First-principles data

Crystal  Space group  System  Method  Remark  Result
aqueous [Cd(H$_{2}$PO$_{4}$)$_{2}$(H$_{2}$O)$_{4}$] complex  -  octahedral, singlet, ligand bound by 2 phosphoryl O, protonated at phosphoryl O ×4; ligand, in any protonation state: phosphate  ωB97M-V/SMD//B3LYP-D4 with no outer waters  -  HOMO level -10.538 eV; energy of the lowest unoccupied molecular orbital (which may be diffuse) 0.397 eV; implicit solvation energy -228.9 kJ mol⁻¹; electric dipole moment (μ) 17.60 D
monoclinic HfO$_{2}$  No. 14  oxygen divacancy, on the O site with 4 Hf neighbours at a mean 2.20 Å and the O site with 4 Hf neighbours at a mean 2.20 Å, net spin 0 μB at charge -2 and 1 μB at charge -3  HISS  the spin is unsure; a lower electronic state was found; such values missed their lab check  structural relaxation energy of the q = -2 state from the atomic positions of the q = -3 state 0.61 eV; S (q = -2, from the q = -3 geometry) 14; effective phonon energy ħΩ in charge state -2, along the -2/-3 configuration coordinate 30 meV; structural relaxation energy of the q = -3 state from the atomic positions of the q = -2 state 0.57 eV; S (q = -3, from the q = -2 geometry) 13; effective phonon energy ħΩ in charge state -3, along the -2/-3 configuration coordinate 29 meV
non-crystalline In-Zn oxide of metal composition In:Zn = 1:2  -  O atom (bonded to 2 In and 2 Zn at 1.95 to 2.29 Å), defect-free, quenched sample 6  r²SCAN  such values missed their lab check; a learned potential made the glass  ¹⁷O QCC (C_Q) -1.76 MHz; quadrupolar asymmetry parameter η$_{Q}$ 0.82
monoclinic ZrO2  P21/c  Sc on Zr's site next to interstitial H, charge -1, spin 1/2, about C1 symmetry, nucleus: O with 4 Zr at 2.16 to 2.28 Å, 3.98 Å from the atom with the most spin  HSE  this charge is never the stable one; the sign means little, as η is near 1  C$_{Q}$(¹⁷O) -0.57 MHz; electric field gradient asymmetry parameter 0.92
F-terminated Si(100)-(2×1) (one F per dimer atom)  -  one impact of a neutral 25 eV Ne atom, incident along the normal, aimed at a point 0.1 Å from the highest Si atom, on a line that passes 0.59 Å from F 1.5 Å above the top and 0.10 Å from Si at the top, slab at 0 K, depths below the host's highest atom, negative above it  r2SCAN molecular dynamics  one trajectory, not a mean  kinetic energy (KE) of the substrate atoms at a simulation time of 200.4 fs 7.53 eV; kinetic energy (KE) of the substrate atoms at a simulation time of 407.8 fs 5.98 eV
non-crystalline In-Ga oxide of metal composition In:Ga = 1:5  -  O atom (bonded to 3 Ga; 2.58 Å from the defect) at an O vacancy holding two H (charge 0; as two H on metals; the missing O was bonded to 3 Ga; nearest metals Ga at 1.9 Å, Ga at 2.0 Å, Ga at 2.1 Å, Ga at 3.7 Å and Ga at 3.9 Å)  r²SCAN  not checked against measurements; a learned potential made the glass; with the core hole its sign may differ  O 1s binding energy shift in the initial-state approximation, relative to the O mean in the pristine film 0.17 eV; defect-induced initial-state shift in the O 1s binding energy of the same atom 0.14 eV
Mo(110), with half a layer of O in threefold hollows (2×1)  -  one impact of a neutral 25 eV Ar atom, incident along the normal, aimed at a point 0.1 Å from the highest atom, which is O, on a line that passes 0.10 Å from O 1.1 Å above the top and 1.65 Å from Mo at the top, slab at 0 K, depths below the host's highest atom, negative above it  r2SCAN molecular dynamics  one trajectory, not a mean  potential energy change at 74.2 fs 14.86 eV; potential energy change at 97.6 fs 16.36 eV; potential energy change at 121.4 fs 17.44 eV; potential energy change at 145 fs 14.91 eV; potential energy change at 169.2 fs 13.09 eV; potential energy change at 209.4 fs 7.45 eV
homogeneous gas-phase protolytic reaction between GeCl$_{4}$ and HN(CH$_{3}$)$_{2}$ producing GeCl$_{3}$N(CH$_{3}$)$_{2}$ and HCl  -  -  transition-state theory with Eckart tunneling on PW6B95-D3(BJ)//ωB97X-D3(BJ)  the same calculation in ωB97M-V missed its lab check on rates  log10 of the high-pressure-limit rate constant (cm³ molecule⁻¹ s⁻¹) at 100 °C -19.5; log10 of the high-pressure-limit rate constant (cm³ molecule⁻¹ s⁻¹) at 200 °C -18.5; log10 of the high-pressure-limit rate constant (cm³ molecule⁻¹ s⁻¹) at 300 °C -17.8; log10 of the high-pressure-limit rate constant (cm³ molecule⁻¹ s⁻¹) at 400 °C -17.3
amorphous In-Ga-Zn oxide (In:Ga:Zn = 1:1:2)  -  metal atom (of those within 4 Å) whose 1s level changes most at an O vacancy (charge +2)  r2SCAN ΔSCF  not checked against measurements; a learned potential made the glass; without the cell's charged background, about 0.2 eV higher per unit of positive charge; some sites aren't minima in HSE06; most sites include a lasting rearrangement of the glass  average Ga 2p chemical shift at 6 gallium sites from the mean gallium binding energy in the defect-free film 0.53 eV; lowest Ga 2p binding energy shift among 6 Ga sites with respect to the Ga average in the defect-free film 0.26 eV; maximum ΔE$_{B}$(Ga 2p) over 6 Ga-occupied sites, referenced to the mean for Ga in the defect-free film 1.03 eV
subsurface interstitial H under the Si-terminated hexagonal MoSi$_{2}$(10$\bar{1}$1) surface  -  1.4 H atoms/nm², most stable site up to 2.15 Å deep  rev-vdW-DF2  -  largest atomic displacement in the host lattice 1.18 angstrom; elastic strain energy stored in the host lattice 0.60 eV
gaseous MgI(OH)  -  name: hydroxoiodomagnesium  binary-encounter-Bethe (BEB) theory on G0W0 levels//ωB97X-D3(BJ)  not checked against measurements  electron collisional ionisation rate coefficient in a Maxwellian plasma with kT_e = 2 eV 5.2e-16 m³/s; electron collisional ionisation rate coefficient in a Maxwellian plasma with kT_e = 3 eV 3.8e-15 m³/s; electron collisional ionisation rate coefficient in a Maxwellian plasma with kT_e = 5 eV 2.1e-14 m³/s; electron collisional ionisation rate coefficient in a Maxwellian plasma with kT_e = 10 eV 9.2e-14 m³/s
gas-phase protolysis Mo(N(CH3)2)4 + (CH3)2NNH2 → Mo(CH3N(CH3)NH)(N(CH3)2)3 + HN(CH3)2  -  -  transition-state theory with Eckart tunneling on PBE0-D3(BJ)//ωB97X-D3(BJ)  the same calculation in ωB97M-V missed its lab check on rates; part of the path wasn't followed, so the barrier may be higher  log10 of the high-pressure-limit rate constant (cm³ molecule⁻¹ s⁻¹) at 100 °C -24.6; log10 of the high-pressure-limit rate constant (cm³ molecule⁻¹ s⁻¹) at 200 °C -22.8; log10 of the high-pressure-limit rate constant (cm³ molecule⁻¹ s⁻¹) at 300 °C -21.6; log10 of the high-pressure-limit rate constant (cm³ molecule⁻¹ s⁻¹) at 400 °C -20.7
Zr(CH3NCH2)(N(CH3)2)2Cp adsorbed on Al-terminated D023-ZrAl3(110)  -  -  RPBE//rev-vdW-DF2  the same calculation in rev-vdW-DF2 missed its lab check  E$_{f}$ (vs. Zr(s), CH$_{4}$(g), NH$_{3}$(g), H$_{2}$(g)) 11.81 eV
GeH$_{2}$(OH)-GeH$_{3}$ germanium cluster model with its Ge-Ge bond oxidized by H$_{2}$O$_{2}$ and HCl in aqueous solution  -  3 further explicit waters, etchant at 1 mol/L, its parts already together, multistep oxidation  r2SCAN-D4/SMD//B3LYP-D4  this method missed its lab check; no saddle was found, so a constrained structure stands in for it  ΔG‡(TS1) vs. separated reactants (Ge–O formation, 25 °C) 29.8 kJ mol⁻¹
oxygen in-diffusion at the stepped Rh(211) surface  -  the most weakly bound atom of an adsorbed layer of 5.6 O atoms/nm² (4 per cell), with the others left on the surface, from its most stable site on the surface to that up to 2.15 Å deep  rev-vdW-DF2 + harmonic transition-state theory  not checked against measurements  base-10 logarithm of the rate constant in s⁻¹ at 200 °C -13.3; base-10 logarithm of the rate constant in s⁻¹ at 300 °C -8.8; base-10 logarithm of the rate constant in s⁻¹ at 400 °C -5.6
4H-SiC  No. 186  boron replacing silicon complexed with vanadium replacing silicon, 4H polytype, charge -1, spin 1/2, on the hexagonal site of Si and the quasi-cubic site of Si, about C1 symmetry, nucleus: C with 1 B at 1.73 Å, 2 Si at 1.87 to 1.88 Å and 1 V at 1.95 Å, 1.95 Å from the atom with the most spin  r2SCAN on HSE06 geometries  -  local spin population from Voronoi analysis -0.022 electrons